Simulation summary

We ran G0W0@ωB97X-D3(BJ)//ωB97X-D3(BJ) on gaseous CuCp(PF3) (name: (cyclopentadienyl)(trifluorophosphine)copper) (remark: not checked against measurements) and found that its binding energy of occupied level 13, counted from the highest, with levels of like energy grouped is 17.8 eV, its binding energy of occupied level 14, counted from the highest, with levels of like energy grouped is 19.1 eV, its binding energy of occupied level 15, counted from the highest, with levels of like energy grouped is 19.8 eV, its binding energy of occupied level 16, counted from the highest, with levels of like energy grouped is 22.3 eV, its binding energy of occupied level 17, counted from the highest, with levels of like energy grouped is 23.0 eV and its binding energy of occupied level 18, counted from the highest, with levels of like energy grouped is 26.8 eV. When Ga-site Au in beta-Ga2O3 (octahedral Ga site, neutral charge state) is calculated with r²SCAN, the on-site force constant of Au along the softest direction is 15.9 eV/Å², the intermediate principal value of the onsite force-constant tensor Φii of the gold atom is 36.4 eV/Å² and the Au self-force constant along the stiffest principal axis is 38.2 eV/Å². When an O atom (bonded to 1 In and 2 Ga at 1.84 to 2.20 Å) in amorphous In-Ga-Zn oxide (In:Ga:Zn = 1:4:1) (defect-free, quenched sample 7) is calculated with HSE06 on r2SCAN geometries (remark: such values missed their lab check; a learned potential made the glass), the C_Q (e²qQ/h) of ¹⁷O is 5.58 MHz. When the etch step (*O)3Si(OH) + HF(g) → (*O)2SiF(OH) + *OH (HF breaking the Si-O back bond, with a neighbouring group of the surface as the proton's relay) on amorphous SiO2 with 4.1 OH per nm² (at a site where one Si atom starts bonded to O at 1.60, O at 1.63, O at 1.64, O at 1.64 Å, 1.45 nm² cell) is calculated with rev-vdW-DF2//r2SCAN+rVV10 (remark: r2SCAN+rVV10 missed its lab check on barriers; a higher saddle may lie on the way; a lower path may exist; one patch of a glass that a learned potential made; one site of one small amorphous model; the saddle covers only a later part of the step; the saddle covers only part of the step; the surface is metastable, as it has a lower form), the activation energy of the reverse reaction is 1.52 eV. When few-layer WSe2 (N = 6) with AbA BcB CaC BcB CaC BcB stacking (bottom-up stacking notation, uppercase anions) is calculated with optB86b-vdW (remark: not checked against measurements), the electrostatic potential offset of layer 2 relative to layer 1 (averaged over each layer's atoms, layers labelled from the bottom) is -41.0 mV, the electrostatic potential offset of layer 3 relative to layer 2 (averaged over each layer's atoms, layers labelled from the bottom) is -49.0 mV, the electrostatic potential offset of layer 4 relative to layer 3 (averaged over each layer's atoms, layers labelled from the bottom) is 47.7 mV, the electrostatic potential offset of layer 5 relative to layer 4 (averaged over each layer's atoms, layers labelled from the bottom) is -47.8 mV and the electrostatic potential offset of layer 6 relative to layer 5 (averaged over each layer's atoms, layers labelled from the bottom) is 39.2 mV. We ran r²SCAN on an O atom (bonded to 3 In and 1 Ga at 1.89 to 2.44 Å) in indium gallium oxide (amorphous, 2 In per 1 Ga) (pristine, quenched model 6) (remark: such values missed their lab check; a learned potential made the glass) and found that its C_Q (e²qQ/h) of ¹⁷O is -2.75 MHz and its η (EFG) is 0.88. We ran r²SCAN on the 12 Zn atoms in amorphous phase of In-Ga-Zn-O with 4:1:1 cation stoichiometry (pristine, quenched model 5) (remark: such values missed their lab check; a learned potential made the glass) and found that its overall mean magnitude of the ⁶⁷Zn NMR quadrupolar coupling C_Q is 17.1 MHz, its site-averaged magnitude of the ⁶⁷Zn NMR quadrupolar coupling C_Q (6 sites with 4 O in the first coordination shell) is 19.1 MHz and its site-averaged magnitude of the ⁶⁷Zn NMR quadrupolar coupling C_Q (6 sites with 5 O in the first coordination shell) is 15.2 MHz. When a C atom (bonded to 2 H, C and Zn; C-C 1.52 Å, C-Zn 2.07 Å) of intact adsorbed ZnEt2 on bare β-Si3N4 (10-10) surface (adsorbate coverage of 0.76 per nm²) is calculated with r2SCAN on r2SCAN+rVV10 geometries (remark: at best metastable, as a reacted form is lower), the ground-state Bader charge of C is -0.26 e, the net Bader charge of the core-ionized carbon atom, core-hole charge included is -0.99 e and the adsorbate's uptake of Bader electrons in response to core ionisation (overstates the charge transfer) is 0.21. When an O atom (bonded to 3 In; 3.45 Å from the defect) at an O vacancy (charge +2; the missing O was bonded to 4 In; nearest metals In at 2.1 Å, In at 2.1 Å, In at 2.6 Å, In at 3.0 Å and In at 3.5 Å) in amorphous-phase In2O3 is calculated with LAK on r2SCAN geometries (remark: such values missed their lab check; a learned potential made the glass), the C_Q (e²qQ/h) of ¹⁷O is 5.08 MHz. When a Ga atom (bonded to 4 O; 3.53 Å from the defect) at an O vacancy holding one H (charge +1; as H on metal; the missing O was bonded to 2 Ga and 1 Zn; nearest metals Ga at 1.8 Å, Zn at 2.0 Å, Ga at 2.8 Å, Ga at 3.5 Å and Ga at 3.6 Å) in gallium zinc oxide (amorphous, 1 Ga per 1 Zn) is calculated with r²SCAN (remark: such values missed their lab check; a learned potential made the glass; the sign means little, as η is near 1), the ⁷¹Ga QCC (C_Q) is -27.5 MHz and the η (EFG) is 0.98. When an In atom (bonded to 5 O; to 4 O without the defect; 2.62 Å from the defect) at interstitial H (charge +1; as a hydroxyl; nearest metals Zn at 2.3 Å, Ga at 2.6 Å, In at 2.6 Å, In at 2.7 Å and Ga at 2.9 Å) in amorphous phase of In-Ga-Zn-O with 2:3:1 cation stoichiometry is calculated with r²SCAN (remark: such values missed their lab check, which had only other elements; a learned potential made the glass), the C_Q(¹¹⁵In) is -221 MHz and the η (EFG) is 0.54. We ran TASK on an interface-adjacent O vacancy for o-Hf0.5Zr0.5O2(100) on a-Al2O3 (at a depth of 1.9 Å in amorphous Al2O3 from interface 2, 3-fold coordinated by Al) (remark: one site in one model; shallow levels aren't counted; a lower structure may be missing) and found that its q_stable at EF = E_VBM of orthorhombic Hf0.5Zr0.5O2 is 2 e and its equilibrium defect charge state for EF at the orthorhombic Hf0.5Zr0.5O2 CBM is 0.00 e. We ran binary-encounter-Bethe (BEB) theory on G0W0 levels//ωB97X-D3(BJ) on gaseous Zr(OEt)3 (name: triethoxozirconium) (remark: not checked against measurements) and found that its Maxwellian EII rate coefficient at kT_e = 2 eV is 1.6e-15 m³/s, its Maxwellian EII rate coefficient at kT_e = 3 eV is 8.4e-15 m³/s, its Maxwellian EII rate coefficient at kT_e = 5 eV is 4.4e-14 m³/s and its Maxwellian EII rate coefficient at kT_e = 10 eV is 2.1e-13 m³/s. We ran r2SCAN+rVV10 on the reaction Zr-O + NH3 → Zr-NH2 + H-O of one molecule with one Zr-O bond in amorphous ZrSiO4 (at one 1.99 Å bond picked as typical, with the attacked Zr bonded to 6 O, and the leaving O to 3 Zr at angles of 107° and 119° to the bond) (remark: not checked against measurements; a learned potential made the glass; other bonds change too; the search is unsure in glasses with a metal) and found that its E(pre-reaction complex) − E(empty glass) − E(free molecule) is 0.14 eV. When the band of the skeletal bend at La bonded to eight O (mixed with the Hf-O stretch of OH bonded to Hf and two La; bend of OH bonded to three La; one mode per cell) at the reacting site after the step O-H* + HfCl4 → O-HfCl3* + HCl on (0001)-oriented hexagonal La2O3 with a hydroxylated surface (OH coverage: 10.0 nm⁻²) (in-plane cell area of 1.2 nm²) is calculated with rev-vdW-DF2 (remark: not checked against measurements; one of several forms of this termination; the product may have lower forms), the per-cell infrared absorption intensity for light polarized normal to the surface is 0.8 km/mol. We ran harmonic transition-state theory on r2SCAN+rVV10//rev-vdW-DF2 on the ALD surface step NH3* + Cl* → NH2* + HCl* on Rh(211) with 5.6 nm⁻² of preadsorbed Cl (in-plane cell area 1.07 nm²) (remark: the same calculation in rev-vdW-DF2 missed its lab check on clean surfaces' barriers; the layer rearranges into a higher form than its reference, and a lower one may exist; the slab's lower magnetic state isn't used) and found that its base-10 logarithm of the per-site forward rate constant in s⁻¹ at 200 °C and unit coverages is -4.7, its base-10 logarithm of the per-site forward rate constant in s⁻¹ at 300 °C and unit coverages is -1.7, its base-10 logarithm of the per-site forward rate constant in s⁻¹ at 400 °C and unit coverages is 0.4 and its log10 of the site-normalized backward rate constant in s⁻¹ at unit coverages, 300 °C is 8.3. When the reaction B-C + CH3OH → B-OCH3 + H-C of one molecule with one B-C bond in amorphous Si28B24N54C8H10 cell representing SiBCN with 8 at.% H (single site selected for low ETS, d(B–C) = 1.65 Å, attacked B bonded to 2 N + 1 C, leaving C to 3 B + 1 Si at θ = 103°, 113°, 117° from this bond) is calculated with PBE0-D3(BJ) on r2SCAN+rVV10 geometries (remark: the same calculation in r2SCAN+rVV10 missed its lab check on reaction energies; the glass is a bond-switching model; this glass's gap and easiest reactions may be those of defects), the reaction energy relative to the gas-phase molecule and the pristine glass (negative = exothermic) is -1.14 eV. When the band of the C-C stretch of CH3 bonded to C (mixed with the rock of CH3 bonded to C; skeletal bend at S bonded to C and two Cu; one mode per cell) at the reacting site after the step EtSH → SEt* + H* (EtSH dissociates at a bond to H) on clean Cu(111) surface (in-plane cell area of 0.9 nm²) is calculated with r2SCAN+rVV10 (remark: not checked against measurements; the product may have lower forms), the per-cell infrared absorption intensity for light polarized normal to the surface is 0.1 km/mol. When B on Si's site next to Se on Si's site in diamond cubic Si (Fd-3m) (charge 0, spin 1/2, about Cs symmetry, nucleus: Si with 3 Si at 2.34 to 2.35 Å and 1 Se at 2.53 Å, with the most spin, mean of 2 alike) is calculated with PBEsol on HSE06 geometries (remark: probably depends on the cell's size; the isotropic part lacks core polarization), the Si-29 contact hyperfine constant is -17.1 MHz and the axial component b of the ²⁹Si hyperfine tensor (A∥ = a + 2b) is -9.54 MHz. When the formation of solid Ti5Si4 via 5 TiI4(g) + 4 SiCl4(g) + 18 H2(g) → Ti5Si4(s) + 16 HCl(g) + 20 HI(g) is calculated with optB88-vdW//rev-vdW-DF2 (remark: this method missed its lab check, putting depositions too far uphill), the electronic energy change of the reaction, ΔE is 29.39 eV, the reaction free energy ΔG(T = 200 °C, pi = 1 bar for each gas) is 22.18 eV, the reaction free energy ΔG(T = 300 °C, pi = 1 bar for each gas) is 20.79 eV and the reaction free energy ΔG(T = 400 °C, pi = 1 bar for each gas) is 19.42 eV. We ran LAK on r2SCAN geometries on crystalline germanium (Fd-3m) doped to 1.4×10²¹ cm⁻³ with substitutional cadmium (3.12 atomic percent) (periodic neutral impurities, r2SCAN lattice of the undoped host, spin-orbit coupling neglected, conduction band minimum taken at the L point) (remark: the same calculation in HSE06 missed its lab check) and found that its increase in the optical gap ΔEg,opt (undoped host, rigid bands, equal hole density) is 1.239 eV, its optical m* (undoped host, RBA, same hole density p) is 0.372 m0 and its rigid-band unscreened plasma energy of the pristine host at equal hole density is 3.18 eV. When Li migration by the interstitial mechanism in VN (P-6m2) is calculated with RPBE on r2SCAN geometries (remark: not checked against measurements; a structure wasn't relaxed in its final electronic state), the activation energy for migration in the [001] direction is 3.46 eV, the upper bound on the barrier to 3D long-range migration, Em is 4.28 eV and the solution energy at the highest saddle point, relative to bulk Li is 6.80 eV. When Ag (#225) ([111] tensile deformation with full transverse and shear relaxation) is calculated with RPBE (remark: past the first instability in r2SCAN), the true stress at 10% tensile strain is 6.93 GPa, the true stress at 12.5% tensile strain is 7.86 GPa, the true stress at 15% tensile strain is 8.49 GPa, the true stress at 17.5% tensile strain is 8.83 GPa, the true stress at 20% tensile strain is 8.94 GPa and the true stress at 22.5% tensile strain is 8.70 GPa. We ran RPBE on r2SCAN geometries on Hf diffusion via vacancies in nickel silicide NiSi2 (#225) (substitutional on the Ni site, paired with a Ni vacancy, chemical potentials limited by the elemental phases or spontaneous vacancy formation, competing compounds neglected) (remark: the same calculation in r2SCAN missed its lab check; diffusion in real samples may be far faster) and found that its diffusion activation energy at the equilibrium vacancy concentration under Ni-rich conditions is 3.70 eV and its diffusion activation energy at the equilibrium vacancy concentration under Si-rich conditions is 2.76 eV. When the reactant complex of the gas-phase abstraction Rh(cod)Cp + F → Rh(cyclo[CH2CH2CHCHCH2CHCHCH])Cp + HF (doublet; cod: 1,5-cyclooctadiene) is calculated with ωB97M-V//ωB97X-D3(BJ) (remark: not checked against measurements), the enthalpy at 298 K with respect to the infinitely separated reactants is -203.0 kJ mol⁻¹. When an In atom (bonded to 6 O; 3.60 Å from the defect) at an O vacancy holding one H (charge +1; as H on metal; the missing O was bonded to 3 In and 1 Zn; nearest metals Zn at 1.8 Å, In at 2.2 Å, In at 2.3 Å, In at 2.8 Å and In at 2.9 Å) in amorphous In-Zn oxide (In:Zn = 1:1) is calculated with HSE06 on r2SCAN geometries (remark: such values missed their lab check, which had only other elements; a learned potential made the glass), the C_Q(¹¹⁵In) is 245 MHz. We ran r²SCAN on Sn on Hf's site next to W on Hf's site in monoclinic HfO2 (P21/c) (charge +2) and found that its Q_Hf (Bader, single atom at r = 4.4 Å from the defect centre) is 2.65 e. When (Nd + Ta)-doped rutile TiO2 (16-f.u. cell, Ti sites substituted with 1 Nd and 1 Ta) (lowest-energy configuration found, relaxed at zero stress, space group Cm, ideal rutile axes a ≤ b, single domain, clamped, 0 K) is calculated with PBEsol (remark: the same calculation in r2SCAN+rVV10 missed its lab check; the rutile cell is partly reconstructed; the rutile cell can't hold a distortion that may lower it; the cell is polar, so this may be a frozen ferroelectric's response; undoped rutile TiO2 comes out much too soft), the ⟨εs⟩ is 192, the static k-value in the a direction is 198, the static dielectric constant along b is 198 and the static permittivity εc is 179. We ran HSE06 on tetragonal (P42/nmc) HfO2 with Sc on 6.25% of the cation sites and Mo on 3.12% of the cation sites (stress-free, one quasi-random Hf29Sc2MoO64 cell) (remark: not checked against measurements; the tetragonal cell is distorted, and is tetragonal only on average) and found that its one third of the trace of the optical dielectric tensor is 4.48. We ran r2SCAN+rVV10 on rev-vdW-DF2 geometries on an ordered monolayer of the thiol C8H18S (R-SH → RS* + ½ H2, R = octyl) on pristine ZrN(100) (1-molecule cell, 3.18 molecules/nm²) (remark: not checked against measurements) and found that its ΔE_rxn per molecule (vs uncoated surface + gas, negative if favourable) is -2.68 eV and its WF of the uncoated surface is 2.28 eV. When the gas-phase formation of Y(OOH)Cl2 and HCl from YCl3 and H2O2 by protonolysis is calculated with PBE0-D3(BJ)//ωB97X-D3(BJ) (remark: the same calculation in ωB97M-V missed its lab check on transition metals' reaction enthalpies), the heat of reaction ΔH at 298 K is 7.5 kJ mol⁻¹. When 4L GaSe (AbbA/CaaC/AbbA/BccB) (bottom-up stacking notation, uppercase anions) is calculated with optB86b-vdW (remark: not checked against measurements; sensitive to the choice of valence shells), the interlayer binding energy Eb per interface is 18.73 meV/Å^2.